With HSE06 on r2SCAN geometries, we obtain for a Ga atom (bonded to 4 O; 2.94 Å from the defect) at interstitial H (charge -1; as H on metal; nearest metals Ga at 1.6 Å, In at 2.0 Å, Ga at 2.9 Å, Ga at 3.1 Å and Ga at 3.1 Å) in amorphous InGaZnO4 of low density (5.24 g/cm³) (remark: such values missed their lab check; a learned potential made the glass; usually not the lowest form at this charge) a ⁷¹Ga quadrupole coupling C_Q (eQV_zz/h) of -21.0 MHz.
With LAK on r2SCAN geometries, we obtain for a Ga atom (bonded to 4 O at 1.81 to 1.93 Å) in a-InGaO (In:Ga = 1:2) (quenched structure 2, no defects) (remark: such values missed their lab check; a learned potential made the glass) a ⁷¹Ga quadrupole coupling C_Q (eQV_zz/h) of -23.0 MHz.
With r2SCAN with semicore states, we obtain for a Ga atom (bonded to 4 O at 1.79 to 1.92 Å) in a-GaZnO (Ga:Zn = 1:1) (quenched structure 1, no defects) (remark: such values missed their lab check; a learned potential made the glass) a ⁷¹Ga quadrupole coupling C_Q (eQV_zz/h) of 24.8 MHz.
With LAK on r2SCAN geometries, we obtain for a Ga atom (bonded to 5 O at 1.87 to 2.01 Å) (the higher in coupling of 2 such) in Ga2O3 (amorphous) (quenched structure 2, no defects) (remark: such values missed their lab check; a learned potential made the glass) a ⁷¹Ga quadrupole coupling C_Q (eQV_zz/h) of 22.9 MHz.
With LAK on r2SCAN geometries, we obtain for a Ga atom (bonded to 4 O at 1.84 to 1.94 Å) in amorphous In-Ga-Zn oxide (In:Ga:Zn = 1:3:2) (defect-free, quenched sample 1) (remark: such values missed their lab check; a learned potential made the glass) a ⁷¹Ga quadrupole coupling C_Q (eQV_zz/h) of 16.5 MHz.
Calculations on a Ga atom (neighbours O at 1.84, 1.85 and 1.85 Å; H at 1.61 Å; nearest metal Ga at 3.02 Å; 1.61 Å from the defect) at an O vacancy holding two H (charge 0; as two H on metals; the missing O was bonded to 2 In and 1 Ga; nearest metals Ga at 1.9 Å, In at 2.1 Å, In at 2.2 Å, Ga at 3.6 Å and In at 3.7 Å) in amorphous In-Ga oxide (In:Ga = 1:1) with HSE06 on r2SCAN geometries (remark: such values missed their lab check; a learned potential made the glass) yield a ⁷¹Ga quadrupole coupling C_Q (eQV_zz/h) of 12.7 MHz and an electric field gradient asymmetry parameter of 0.48.